Simulation summary

crystal & space group & case & functional & result & measured \\
\hline
orthorhombic AuAs & Imma & non-spin-polarized & r2SCAN+rVV10 & crystal density 11.14 g/cm^3; E$_{coh}$ 3.38 eV per atom; Fermi-level density of states 0.296 per eV per atom & - \\
V7Mn8Si & R3m & - & r²SCAN & crystal density 6.33 g/cm^3; ΔE vs. competing phases 46 meV/atom; E$_{coh}$ 4.18 eV per atom; Fermi-level density of states 0.47 per eV per atom & - \\
tetragonal SnAlInO$_4$ & P4/nmm & - & r2SCAN+rVV10 & crystal density 5.03 g/cm^3; ΔE vs. competing phases 231 meV/atom; E$_{coh}$ 5.11 eV per atom & - \\
GeMoO5 & P21/c & - & r2SCAN+rVV10 & crystal density 5.71 g/cm^3; ΔE vs. competing phases 61 meV/atom; E$_{coh}$ 5.42 eV per atom & - \\
BaZr4Si2 & P-1 & - & r²SCAN & crystal density 5.07 g/cm^3; ΔE vs. competing phases 60 meV/atom; E$_{coh}$ 5.53 eV per atom; Fermi-level density of states 0.53 per eV per atom & - \\
ScCo2Pt & P4mm & - & r²SCAN & crystal density 10.15 g/cm^3; ΔE vs. competing phases 117 meV/atom; E$_{coh}$ 5.33 eV per atom; Fermi-level density of states 0.65 per eV per atom & - \\
triclinic WZr$_2$Se$_7$ & P1 & - & r2SCAN+rVV10 & crystal density 6.18 g/cm^3; ΔE vs. competing phases 55 meV/atom; E$_{coh}$ 5.02 eV per atom; Fermi-level density of states 0.04 per eV per atom & - \\
triclinic VZn$_3$O$_5$ & P-1 & - & r2SCAN+U+rVV10 & crystal density 5.15 g/cm^3; ΔE vs. competing phases 70 meV/atom & - \\
monoclinic MoO$_2$Br$_2$ & Cc & non-spin-polarized & r2SCAN+D4 & crystal density 4.21 g/cm^3 & - \\
kotoite-type Mg$_3$B$_2$O$_6$ & - & - & r²SCAN & crystal density 3.10 g/cm^3; ΔE vs. competing phases -11 meV/atom; E$_{coh}$ 6.03 eV per atom & density 3.04 g/cm³ (kotoite) \\
orthorhombic MoSr$_2$OS$_3$ & Cmcm & - & r²SCAN & crystal density 4.34 g/cm^3; E$_{coh}$ 4.91 eV per atom & - \\
Mg2ZrSe4 & Cmmm & - & r2SCAN+rVV10 & crystal density 4.67 g/cm^3; ΔE vs. competing phases 30 meV/atom; E$_{coh}$ 4.40 eV per atom & - \\